Calculated properties

We ran DFT (PBEsol) on InGaP₂ (P3m1) ([0001] axis strained uniaxially by -1%) and found that its atomic volume is 22.5 Å^3/atom.

When CrTiVN₃ (P3m1) is calculated with DFT (PBEsol) (remark: doubtful), the theoretical energy band gap is 0.00 eV.

When Sn₂SSe (Pmm2) ([010] axis strained uniaxially by -1.5%) is calculated with DFT (PBE), the elastic strain energy is 2.380 meV per atom and the stress along the uniaxial loading direction (positive for tension) is -1.948 GPa.

When Al₂B₂N₃P (P3m1) is calculated with PBE+D3(BJ), the atomic volume is 11.3 Å^3/atom.